compound; space group; functional; remark; Pugh's ductility index (B/G); v_l [km/s]; transverse sound velocity [km/s]; average sound velocity [km/s]; Debye temperature [K]; minimum lattice thermal conductivity κ_min [W/(m K)]
Rb2PdBrCl3; Amm2, orthorhombic; r²SCAN+rVV10; -; 1.66; 2.80; 1.62; 1.80; 168; 0.33
YScAs2; R-3m, rhombohedral; r2SCAN; metallic, and in good metals electrons carry most of the heat; 1.48; 5.60; 3.34; 3.70; 390; 0.86
RhSnS; P21/c, monoclinic; r2SCAN; -; 1.71; 5.46; 3.13; 3.48; 390; 0.92
Ca5LaAu6; Cmmm, orthorhombic; r2SCAN; metallic, and in good metals electrons carry most of the heat; 2.48; 3.20; 1.64; 1.84; 190; 0.43
ZnBeTe2; Pmn21; r²SCAN+rVV10; -; 1.72; 4.28; 2.45; 2.72; 276; 0.59
Sr3NbO6; P21/c, monoclinic; r2SCAN; -; 2.35; 5.78; 3.01; 3.37; 405; 1.1
MnGaB; Cmmm, orthorhombic; r2SCAN; metallic, and in good metals electrons carry most of the heat; 1.34; 6.20; 3.79; 4.19; 549; 1.5
ScMoRh6; P4/mmm, tetragonal; r2SCAN; metallic, and in good metals electrons carry most of the heat; 1.71; 6.31; 3.62; 4.02; 492; 1.3
Ca2CuSn2; C2/m, monoclinic; r2SCAN; metallic, and in good metals electrons carry most of the heat; 1.52; 4.41; 2.61; 2.89; 293; 0.62
Ta3VMo8; Immm, orthorhombic; r2SCAN; metallic, and in good metals electrons carry most of the heat; 2.21; 5.84; 3.10; 3.46; 410; 1.1
Hf6FeSe2; P-62m, hexagonal; r2SCAN; metallic, and in good metals electrons carry most of the heat; 1.81; 4.32; 2.44; 2.71; 304; 0.73
La4GaSn3; Pmm2, orthorhombic; r2SCAN; metallic, and in good metals electrons carry most of the heat; 1.81; 3.94; 2.22; 2.47; 233; 0.47